First-principles data

According to PBE+D3, Li3Sb (Fm-3m) (on the lattice of Li3Bi) (remark: without LO-TO splitting) has a highest-frequency Γ mode without LO–TO splitting of 319 cm⁻¹. At the GGA-PBEsol level, Bi2O2Se (No. 139) (ε_[001] = -3%, uniaxial) (remark: without LO-TO splitting) shows a highest-frequency Γ mode without LO–TO splitting of 431 cm⁻¹. According to PET-OMAD-S (machine-learned potential), BaPd5 (No. 191) (remark: without LO-TO splitting) has a highest-frequency Γ mode without LO–TO splitting of 234 cm⁻¹. According to GFN1-xTB (tight binding), MoZrSe4 (No. 187) (biaxially strained by +2% in the (0001) plane) (remark: doubtful: it relaxed to a cell whose proportions differ from the given one's by over 8%; without LO-TO splitting) has a highest-frequency Γ mode without LO–TO splitting of 259 cm⁻¹. According to GGA-PBE, NaScPBr (No. 160) (remark: without LO-TO splitting) has a highest-frequency Γ mode without LO–TO splitting of 308 cm⁻¹. According to MACE-MPA-0 (machine-learned potential), Pb2HfTaO6 (P4/mmm) (remark: without LO-TO splitting) has a highest-frequency Γ mode without LO–TO splitting of 612 cm⁻¹. According to GGA-PBE, MgZn3O4 (No. 38) (remark: without LO-TO splitting) has a highest-frequency Γ mode without LO–TO splitting of 560 cm⁻¹. According to PET-OMAD-S (machine-learned potential), SbBN2 (No. 156) (remark: without LO-TO splitting) has a highest-frequency Γ mode without LO–TO splitting of 828 cm⁻¹. At the GGA-PBEsol level, hcp Y (biaxially strained by +2.4% in the (0001) plane) (remark: without LO-TO splitting) shows a highest-frequency Γ mode without LO–TO splitting of 162 cm⁻¹. At the PET-OMAD-S (machine-learned potential) level, monoclinic NaOH (P21/m) (-1.5% uniaxial strain along [010]) (remark: without LO-TO splitting) shows a highest-frequency Γ mode without LO–TO splitting of 3669 cm⁻¹. According to PET-MAD-S 1.6 (machine-learned potential), GaAl2F9 (P-3m1) (remark: without LO-TO splitting) has a highest-frequency Γ mode without LO–TO splitting of 764 cm⁻¹. According to MACE-MPA-0 (machine-learned potential), NaLaTi2Se6 (No. 38) (remark: without LO-TO splitting) has a highest-frequency Γ mode without LO–TO splitting of 229 cm⁻¹. At the PET-OMat-S (machine-learned potential) level, K2TaBiO6 (No. 123) (remark: without LO-TO splitting) shows a highest-frequency Γ mode without LO–TO splitting of 684 cm⁻¹. According to GGA-PBEsol, MgZnSeTe (No. 25) (biaxially strained by +0.5% in the (001) plane) (remark: without LO-TO splitting) has a highest-frequency Γ mode without LO–TO splitting of 282 cm⁻¹. At the MACE-MPA-0+D3(BJ) (machine-learned potential) level, MgGeN2 (No. 160) ((0001) in-plane biaxial strain of +1.6%, no out-of-plane cell relaxation) (remark: without LO-TO splitting) shows a highest-frequency Γ mode without LO–TO splitting of 782 cm⁻¹. At the PET-OMat-S (machine-learned potential) level, Co7Cu3 (No. 156) (remark: without LO-TO splitting) shows a highest-frequency Γ mode without LO–TO splitting of 295 cm⁻¹. According to SevenNet-0 (machine-learned potential), TaGe (F-43m) (remark: without LO-TO splitting) has a highest-frequency Γ mode without LO–TO splitting of 264 cm⁻¹. According to GGA-PBEsol, GaAl2P2As (No. 44) (+1.5% shear, axes [001] and [100]) (remark: without LO-TO splitting) has a highest-frequency Γ mode without LO–TO splitting of 434 cm⁻¹. According to PET-OMat-S (machine-learned potential), NiAl (No. 123) (in the unit cell of TiAl) (remark: without LO-TO splitting) has a highest-frequency Γ mode without LO–TO splitting of 93 cm⁻¹. According to EAM (force field), PtAgCu2 (No. 3) (remark: without LO-TO splitting) has a highest-frequency Γ mode without LO–TO splitting of 248 cm⁻¹. At the MACE-MPA-0 (machine-learned potential) level, La2AlGaS6 (No. 123) (remark: without LO-TO splitting) shows a highest-frequency Γ mode without LO–TO splitting of 389 cm⁻¹. According to PBE+D3(BJ), P-AuBr (biaxially strained by +1.6% in the (001) plane) (remark: without LO-TO splitting) has a highest-frequency Γ mode without LO–TO splitting of 241 cm⁻¹. At the GFN1-xTB (tight binding) level, a sheet of NbSe2 (+2.4% biaxial strain in its plane) (remark: without LO-TO splitting) shows a highest-frequency Γ mode without LO–TO splitting of 242 cm⁻¹. At the GGA-PBE level, fluorite-type PtSn2 (Fm-3m) (remark: without LO-TO splitting) shows a highest-frequency Γ mode without LO–TO splitting of 136 cm⁻¹.